First-principles data

| formula | space group | system | method | remark | mean electron mass [m_e] | experiment |
|---|---|---|---|---|---|---|
| Cu2AlBO4 | No. 82 | - | AK13 | - | 0.47 | - |
| Sr3Sc2O6 | No. 139 | under +2.25% shear between [100] and [001] | optB88-vdW | - | 1.36 | - |
| TiBi2RuO6 | No. 146 | - | optPBE-vdW | - | 0.43 | - |
| β-V2O5 | No. 11 | ε = +3% along [010], all other strain components zero | r2SCAN+D3(BJ) | doubtful: the result may have an error that comes from the set-up or the analysis | 1.20 | - |
| Ba4Ca2SnGeTe8 | C2/m | - | DFT-PBEsol | - | 0.40 | - |
| Cd3Zn4SSe6 | No. 8 | uniaxial strain ∥ [010]: +0.75% | DFT-PBEsol | - | 0.08 | - |
| WSSe | No. 156 | (0001) in-plane biaxial strain of +1.5% | HSE06+D3 | - | 0.35 | - |
| CaF2 | No. 225 | ε = +1% along [111], all other strain components zero | DFT-r2SCAN | - | 0.56 | - |
| Na3AlF6 | No. 139 | under an applied pressure of 20 GPa | DFT-PBEsol | - | 0.59 | - |
| α-As2Te3 | C2/m | +3% shear strain between [001] and [010] | r2SCAN+D3(BJ) | - | 0.15 | unstrained As2Te3 (C2/m): electron mass 0.36 m_e (300 K) |
| C4H20Al4Cl2P2O6 | No. 2 | - | DFT (LDA) | - | 1.56 | - |
| PSF3 | No. 31 | - | HLE17 | - | 0.95 | - |
| CH4N2O | No. 62 | - | r2SCAN+D3(BJ) | doubtful | 0.95 | - |
| GeSc4Se7 | No. 164 | - | rev-vdW-DF2 | - | 0.84 | - |
| chalcopyrite CuGaS2 | - | - | DFT-r2SCAN | - | 0.17 | electron mass 0.13 m_e (phase-shift-difference) |
| PbZnS2 | No. 122 | - | DFT-r2SCAN | doubtful | 0.45 | - |
| Ba2BiNbO6 | No. 12 | - | DFT-r2SCAN | - | 0.49 | - |
| HfNAt | No. 59 | - | r2SCAN+D3(BJ) | - | 0.40 | - |
| C6H5ClN2 | No. 2 | - | r2SCAN+D4 | doubtful | 8.27 | - |
| C14H10In2Cl4O4 | No. 2 | - | DFT (LDA) | doubtful | 3.65 | - |
| cubic BP | - | - | DFT (LDA) | - | 0.31 | electron mass 0.67 m_e (zincblende, 300 K) |
| Lu2O3 | No. 167 | - | DFT-PBEsol | - | 0.38 | - |
| K2NiF4-type Ca2GeO4 | I4/mmm | +1.5% biaxial strain in the (001) plane | DFT-HSE06 | - | 0.41 | - |
| Te2AsPCl2 | No. 8 | - | HSE06+D3(BJ) | - | 0.26 | - |
| K3CeSb2S8 | No. 14 | - | MVS | doubtful | 3.78 | - |
| Pb2ZnWO6 | No. 225 | - | DFT-PBEsol | - | 1.36 | - |
| Ca2TeF2 | P-3m1 | - | DFT-HSE06 | - | 0.53 | - |
| PbHgS2 | No. 11 | - | HLE16 | - | 0.25 | - |
| Sr3Bi2 | R-3c | - | HSEsol | - | 0.13 | - |
| ordered CdSe0.5Te0.5 | No. 115 | uniaxial strain ∥ [100]: +1% | DFT (LDA) | - | 0.04 | - |
| CO2 | No. 60 | under an applied pressure of 1 GPa | DFT (LDA) | - | 1.12 | - |
| Ca2PtO4 | No. 65 | under an applied pressure of 3 GPa | DFT-r2SCAN | - | 1.22 | - |